DFT results

crystal & symmetry & method & remark & softest optical mode frequency at q = 0 (negative if unstable) [1/cm] \\
\hline
Ca$_{2}$AuC & Cmcm & PET-MAD-S 1.6 (machine-learned potential) & - & 53.59 \\
MgMoF$_{6}$ & P6$_{3}$/mmc & PET-OMat-S (machine-learned potential) & - & -251.2 \\
CuGaCl$_{4}$ & I$\bar{4}$ & PBEsol & - & 54.58 \\
LaAu$_{5}$ & F$\bar{4}$3m & HSE06 & - & 38.93 \\
C$_{16}$H$_{22}$Br$_{6}$F$_{2}$P$_{2}$Sn & P$\bar{1}$ & rVV10 & - & 24.99 \\
Ca3Cr2O7 & I4/mmm & CHGNet 0.3.0 (machine-learned potential) & not the ground state & -157.2 \\
Ge$_{6}$O & P$\bar{3}$1m & PET-OMat-S (machine-learned potential) & - & -203.8 \\
KTlMnSnI6 & R3 & PET-OMat-S (machine-learned potential) & - & 27.37 \\
TiFePb$_{2}$O$_{6}$ & Fm$\bar{3}$m & SevenNet-0 (machine-learned potential) & - & -132.3 \\
Ni2AgAl4 & I4mm & PET-OMat-S (machine-learned potential) & - & 104.0 \\
Ta2WO8 & Cm & PET-OMat-S (machine-learned potential) & - & 39.73 \\
LaNaTl$_2$F$_6$ & I4/m & PET-MAD-S 1.6 (machine-learned potential) & - & -49.66 \\